MnFe2 [Cmmm] | PBE | longest Mn–X distance (X = first-shell neighbor): 2.840 angstrom
Nb2S5 [C2] | PBE | ΔE relative to C2/m: -37.25 meV/atom
WC-type VN, +2% uniaxial strain along [1-100] | WC | mean density of states in a window of roughly ±0.2 eV centred on E$_{F}$: 0.153 states/eV per atom
monoclinic Ge$_{5}$HfN$_{8}$ [Pm, #6] | PBE0@PBE | theoretical direct band gap: 3.557 eV
orthorhombic gallium aluminum antimonide (GaAl$_{2}$Sb$_{3}$) [Imm2, #44] | PBEsol | density ρ: 4.653 g/cm³ | avg. NN distance r$_{NN}$: 2.656 angstrom
Ti$_{3}$C$_{2}$Ge MAX phase, +2.4% biaxial strain in the (0001) plane | PBE | out-of-plane strain normal to (0001): -1.284 %
3C-SiC [F-43m], at 5 GPa | GW (G0W0 from PBE) | theoretical direct band gap: 5.634 eV; vs experimental value: SiC (3C, F-43m) at ambient pressure: smallest direct gap = 6.0 eV (298 K)
orthorhombic Ga$_{3}$AlP$_{3}$As [Amm2, #38], +1.2% uniaxial strain along [100] | GFN1-xTB (tight binding) | E$_{strain}$: 0.905 meV/atom | axial stress under uniaxial loading (tensile positive): 1.076 GPa